First-principles data

Q: What does rev-vdW-DF2 give for the reaction Ir(hfac)(CO)2* → Ir(hfac)(CO)* + CO* on Ir(211) precovered with 7.7 NH per nm² (1.82 nm² cell, hfac: hexafluoroacetylacetonate) (remark: this method missed its lab check on clean surfaces' barriers; it binds differently on the clean surface; the top lies below the separated reactants or products)?
A: The change in apparent activation energy relative to the clean surface, both measured from the gas phase is 2.52 eV.

Q: What does r2SCAN+rVV10//rev-vdW-DF2 give for breakdown of Mo(CH₂CHCHCH₂)(CH₂CHCCH₂)* into Mo(CH₂CHCHCH₂)* and CH₂CHCCH₂* on an Mo(110) surface carrying a preadsorbed O layer of 8.0 atoms per nm² (in-plane cell area 1.12 nm²) (remark: the same calculation in rev-vdW-DF2 missed its lab check on clean surfaces' barriers; the layer rearranges into a higher form than its reference, and a lower one may exist; the clean surface was searched harder than the layer; DFT didn't follow the whole path; it binds differently on the clean surface)?
A: The change in apparent activation energy relative to the clean surface, both measured from the gas phase is 2.77 eV.

Q: What does RPBE//rev-vdW-DF2 give for the bond-breaking step CH₃CH₂I* → CH₃CHI* + H* on fluorine-precovered rhodium (111), 9.9 F nm⁻² (in-plane cell area 1.01 nm²) (remark: the clean surface's value is doubtful)?
A: The change in apparent activation energy relative to the clean surface, both measured from the gas phase is 0.39 eV.

Q: What does rev-vdW-DF2 give for the formation of CH₃O* and H* from CH₃OH* on the Ru(0001) slab with Cp preadsorbed at a surface density of 1.3 nm⁻² (in-plane cell area 1.59 nm²) (remark: this method missed its lab check on clean surfaces' barriers; the clean surface's cell may differ in width)?
A: The change in apparent activation energy relative to the clean surface, both measured from the gas phase is -0.04 eV.

Q: What does optB88-vdW//rev-vdW-DF2 give for the reaction Ni(CH2CHCH2)(Cp)* → Ni(CH2CHCH)(Cp)* + H* on Ni-terminated δ-Ni2Si(100) (axes b < a < c) precovered with 3.8 Cl per nm² (in-plane cell area 1.05 nm²) (remark: the same calculation in rev-vdW-DF2 missed its lab check on clean surfaces' barriers; the barrier may be too high, as the path starts above the reactants' lowest state; the layer rearranges into a higher form than its reference, and a lower one may exist; it binds differently on the clean surface)?
A: The change in apparent activation energy relative to the clean surface, both measured from the gas phase is 0.77 eV.

Task: estimate the optB88-vdW//rev-vdW-DF2 result for the reaction SiH3Cl* → SiH2Cl* + H* on Si-terminated tetragonal MoSi2(112) precovered with 4.0 N(CH3)2 per nm² (1.24 nm² cell) (remark: the same calculation in rev-vdW-DF2 missed its lab check on clean surfaces' barriers; it binds differently on the clean surface).
Answer: change in apparent activation energy relative to the clean surface, both measured from the gas phase 0.35 eV

Q: What does RPBE//rev-vdW-DF2 give for the dissociation SiH₂I₂* → SiHI₂* + H* on the mixed Ru/Si-terminated RuSi(110) surface (CsCl structure) precovered with 6.2 CO per nm² (in-plane cell area 0.97 nm²) (remark: the clean surface's value is doubtful)?
A: The change in apparent activation energy relative to the clean surface, both measured from the gas phase is 1.75 eV.

Q: What does RPBE//rev-vdW-DF2 give for the reaction Ru(acac)3* → Ru(CH3C(O)CC(CH3)O)(acac)2* + H* on Al-terminated RuAl(100) precovered with 11.2 H per nm² (1.61 nm² cell, acac: acetylacetonate) (remark: the barrier may be far too high, as the path may not begin at the reactant's lowest pose; it binds differently on the clean surface)?
A: The change in apparent activation energy relative to the clean surface, both measured from the gas phase is -0.69 eV.

Q: What does r2SCAN+rVV10//rev-vdW-DF2 give for the reaction ScCp2Cl* → Sc(cyclo[CCHCHCHCH])CpCl* + H* on Al/Sc-terminated Al3Sc(111) precovered with 15.3 Al per nm² (in-plane cell area 2.03 nm²) (remark: the same calculation in rev-vdW-DF2 missed its lab check on clean surfaces' barriers; the surface itself rearranges; it binds differently on the clean surface)?
A: The change in apparent activation energy relative to the clean surface, both measured from the gas phase is 0.63 eV.

Task: estimate the optB88-vdW//rev-vdW-DF2 result for the reaction Ni(iPr-dad)2* → Ni(CH3CH(CH3)NCHCHNC(CH3)CH3)(iPr-dad)* + H* on Ni/Si-terminated NiSi(111) precovered with 3.9 I per nm² (1.54 nm² cell, iPr-dad: 1,4-diisopropyl-1,4-diazabutadiene) (remark: the same calculation in rev-vdW-DF2 missed its lab check on clean surfaces' barriers; it binds differently on the clean surface).
Answer: change in apparent activation energy relative to the clean surface, both measured from the gas phase 0.60 eV